Computed values

With DFT-PBEsol, we obtain for LiTaCoAl [#216] a volume of 12.7 Å³/atom.
Calculations on Cs2Rb2K4PdPt3Te8 [#1] with DFT-r2SCAN yield a formation energy of -0.95 eV/atom.
Calculations on Y4Pd3Cu [Pmm2] with DFT (LDA) yield a density of states within about 0.4 eV of the Fermi level of 0.685 states/eV per atom.
Calculations on Sc2ZrCo3 [#164] with DFT-PBEsol yield a lattice constant a of 4.391 Å and a lattice constant c of 10.74 Å.
With DFT-r2SCAN, we obtain for the point defect La_i^{0} in LaY2Lu3O9 [#8] (30-atom cell) a largest shift of a host atom of 0.575 Å.
With DFT-PBEsol, we obtain for Na4TaNb3Se6Te2 [#8] a volume of 21.0 Å³/atom.
Calculations on the point defect Ca_Sb (site 1 of 3) in hexagonal Sb2Te (1 in 24) with optB88-vdW yield a density of states within about 0.4 eV of the Fermi level of 0.227 states/eV per atom.
Calculations on CuMoO4 [C2/c] with MS0 yield a largest spin moment on one atom of 0.691 μB.
Calculations on Nb2MoSi2 [#127] with DFT-PBEsol yield a formation energy of -0.62 eV/atom.
Calculations on Sc2Fe3Cu (10-10) [#194] (4.2 Å film) with PBEsol+DMFT yield a largest lasting moment of a d shell in the paramagnet of 2.268 μB and a largest instantaneous moment of a d shell of 2.551 μB.
Calculations on a neutral Se interstitial in La2SeF2Cl2 [R-3m] (28-atom cell, from the pure elements) with optB88-vdW (remark: doubtful: it includes the strain energy of another functional's geometry) yield a formation energy of 2.17 eV.
With DFT-PBEsol, we obtain for Sc2Rh6B (111) [#225] (18.3 Å film) a density of states within about 0.2 eV of the Fermi level of 0.799 states/eV per atom.